Computed values

monoclinic AgAuSnO2 (C2/c, #15) was studied in MACE-MPA-0 (machine-learned potential), where its V/N equals 17.5 Å³ per atom.